DFT results

Q: What does r2SCAN+U give for the (011̄) facet of fenaksite (KNaFeSi₄O₁₀) (O-terminated, with Fe beneath)?
A: The sphere-integrated magnetic moment of the topmost iron atoms is 3.28 μ_B.

Task: estimate the r2SCAN result for hexagonal Ba₃MnN₃ (0001) (space group #176) (Ba₃MnN₃-terminated, with Ba₃MnN₃ beneath).
Answer: sphere-integrated magnetic moment of the topmost manganese atoms 0.22 μ_B

Task: estimate the r2SCAN result for monoclinic CaCu₂GaF₈ (010) (space group #12) (terminated by 2 F, with CaCu₂GaF₄ beneath).
Answer: sphere-integrated magnetic moment of the topmost copper atoms 0.35 μ_B

Q: What does r2SCAN give for tetragonal ytterbium vanadate (110) (space group #141) (terminated by 2 O, with YbV beneath)?
A: The sphere-integrated magnetic moment of the topmost ytterbium atoms is 0.91 μ_B.

Q: What does r2SCAN give for cubic Laves phase GdIr₂ (111) (terminated by half a layer of Ir, with Gd beneath)?
A: The sphere-integrated magnetic moment of the topmost gadolinium atoms is 7.11 μ_B.

Q: What does r2SCAN give for wurtzstannite Cu₂MnGeS₄ (110) (MnS-terminated, with CuS beneath)?
A: The sphere-integrated magnetic moment of the topmost manganese atoms is 4.12 μ_B.

Q: What does r2SCAN give for the (001) surface of CmSi2 (space group I41/amd) (ending in Si over Cm)?
A: The site-projected moment inside the spheres of the Cm atoms nearest the surface is 6.83 μ_B.

Task: estimate the r2SCAN+U result for the (010) surface of La3MoO7 (space group P212121) (ending in O over O (out of 3 O), half a plane of La2Mo2, 2 O (out of 3 O), La4O6, O, 3 O and La2Mo2).
Answer: sphere-integrated magnetic moment of the topmost molybdenum atoms 0.45 μ_B

Q: What does r2SCAN give for the (010) surface of CoC4N6 (space group Pnnm) (ending in N over 2 C)?
A: The sphere-integrated magnetic moment of the topmost cobalt atoms is 2.51 μ_B.

Task: estimate the r2SCAN result for the (010) surface of La2Co3 (space group Cmce) (ending in La over Co).
Answer: sphere-integrated magnetic moment of the topmost cobalt atoms 1.45 μ_B

Task: estimate the r2SCAN result for monoclinic Sr₂Cu(BO₃)₂ (001) (space group #14) (terminated by half a layer of Cu, with O beneath).
Answer: sphere-integrated magnetic moment of the topmost copper atoms 0.00 μ_B

Q: What does r2SCAN give for delafossite YbAgO₂ (011̄5) (terminated by half a layer of Ag, with O beneath)?
A: The sphere-integrated magnetic moment of the topmost ytterbium atoms is 0.87 μ_B.

Task: estimate the r2SCAN+U result for the (001) facet of holmium orthoferrite (HoFeO₃) (O-terminated, with 2 O and Ho beneath) (remark: 4f moments left out).
Answer: sphere-integrated magnetic moment of the topmost iron atoms 3.78 μ_B

Q: What does r2SCAN+U give for monoclinic FeIn₃Ti₂O₁₀ (101) (space group #4) (O-terminated, with O and TiO₂ beneath)?
A: The sphere-integrated magnetic moment of the topmost iron atoms is 3.79 μ_B.

Task: estimate the r2SCAN+U result for the (001) surface of orthorhombic CrVO4 (space group Cmcm) (ending in half a plane of Cr over O).
Answer: sphere-integrated magnetic moment of the topmost chromium atoms 2.28 μ_B

Task: estimate the r2SCAN+rVV10 result for the (0001) surface of EuAuSb (space group P63/mmc) (ending in half a plane of Eu over AuSb).
Answer: sphere-integrated magnetic moment of the topmost europium atoms 6.93 μ_B

Task: estimate the r2SCAN result for monoclinic europium(III) tungstate (001) (space group #15) (O-terminated, with WO beneath).
Answer: sphere-integrated magnetic moment of the topmost europium atoms 5.98 μ_B

Q: What does r2SCAN+U give for rhombohedral ZnCrF₆ (011̄2) (space group #148) (F-terminated, with 2 F beneath)?
A: The sphere-integrated magnetic moment of the topmost chromium atoms is 1.57 μ_B.

Task: estimate the r2SCAN result for trigonal Fe₅Ge (101̄1) (space group #164) (terminated by half a layer of Fe, with Fe₂Ge beneath).
Answer: sphere-integrated magnetic moment of the topmost iron atoms 2.96 μ_B

Task: estimate the r2SCAN result for the (001) surface of CoCu3Al4 (space group P4/mmm) (ending in half a plane of Cu over Al, Cu, Al and Co).
Answer: sphere-integrated magnetic moment of the topmost cobalt atoms 0.84 μ_B

Q: What does r2SCAN+U give for monoclinic NaFe(SO₄)F·2H₂O (101) (space group #11) (terminated by 2 H, with 2 H, 2 O, O and NaS beneath)?
A: The sphere-integrated magnetic moment of the topmost iron atoms is 3.45 μ_B.

Task: estimate the r2SCAN+rVV10 result for the (001) surface of CsGdSiS4 (space group P212121) (ending in Cs over S).
Answer: sphere-integrated magnetic moment of the topmost gadolinium atoms 6.98 μ_B

Task: estimate the r2SCAN result for hexagonal Mn₃Sn₂Ge (101̄0) (space group #191) (terminated by half a layer of MnGe, with Sn beneath).
Answer: sphere-integrated magnetic moment of the topmost manganese atoms 3.80 μ_B

Q: What does r2SCAN+U give for cubic potassium hexafluoromanganate (331) (terminated by half a layer of F, with half a layer of KF, half a layer of Mn, half a layer of KF, 2 F, half a layer of F and KF beneath)?
A: The sphere-integrated magnetic moment of the topmost manganese atoms is 2.48 μ_B.